{"compound": "CdAlInTe4", "space_group": "I-4", "system": "neutral Cd vacancy defect (Vac(Cd)), supercell size: 35 atoms, reference: pure elements", "method": "MACE-MPA-0+D3(BJ) (machine-learned potential)", "E_f [eV]": 1.74}
{"compound": "CoPd", "system": "(11-20)-oriented slab, thickness ≈ 8 Å, Cu substituted for the outermost Pd", "method": "PBE", "net spin moment [μB/atom]": 0.99}
{"compound": "K2SbNbO6", "space_group": "Pm", "system": "neutral H interstitial, 30-atom cell, from the pure elements", "method": "PBEsol", "E_f [eV]": 0.11}
{"compound": "AlN", "system": "(10-10) surface plane, d_slab = 16.2 Å", "method": "revTPSS", "ionisation energy [eV]": 5.62, "observed": "AlN (P63mc): ionisation energy = 9.5 eV (air-exposed epitaxial film, unchanged after sputter and anneal, synchrotron ARUPS)"}
{"compound": "WMoTe4", "space_group": "Pm", "system": "sheet, 1 layer", "method": "LDA", "electron work function [eV]": 4.73}
{"compound": "WMoS2Se2", "space_group": "P-3m1", "system": "Nb substituting for W (Nb(W)), sublattice concentration 1/6", "method": "vdW-DF-C09", "remark": "doubtful: it includes the strain energy of another functional's geometry", "substitution energy E_sub [eV]": -1.09}
{"compound": "TaMo2", "space_group": "Fmmm", "system": "(100) surface plane, d_slab = 9.5 Å", "method": "r²SCAN+SOC", "DOS within ~0.2 eV of EF [states/eV per atom]": 0.941}
{"compound": "ZrTa2C3", "space_group": "P-3m1", "system": "(10-10) surface, 5.5 Å film", "method": "WC", "DOS within ~0.2 eV of EF [states/eV per atom]": 0.521}
{"compound": "Mo2C", "space_group": "Pbcn", "system": "(010) surface plane, d_slab = 9.0 Å", "method": "MACE-MPA-0 (machine-learned potential)", "surface energy σ [J m-2]": 2.95}
{"compound": "cubic BAs", "space_group": "F-43m", "system": "(110) surface plane, d_slab = 5.1 Å", "method": "PBE+D3(BJ)", "remark": "doubtful: it includes the strain energy of another functional's geometry", "surface energy σ [J m-2]": 1.84}
{"compound": "wurtzite MgSe", "space_group": "P63mc", "method": "LDA", "mean atomic volume [Å³ per atom]": 25.9}
{"compound": "zinc-blende SnGe", "system": "(110) surface plane, 8.6 Å slab, dangling bonds saturated with H", "method": "PBEsol", "nucleus-to-nucleus film thickness excluding hydrogen atoms [Å]": 6.400, "closest contact distance among atoms other than hydrogen [Å]": 2.621}